Simulation summary

crystal; system; method; remark; transition level above valence band of 4H-SiC (+1/0) [eV]
N on C's site near the interface of SiO2 on the polar faces of 4H-SiC; 1.5 Å into the 4H-SiC from interface 1, the Si face, (0001), of 4H-SiC against SiO2, at a site bonded to 4 Si; TASK; "one site in one model; the same calculation in HSE06 missed its lab check"; 2.86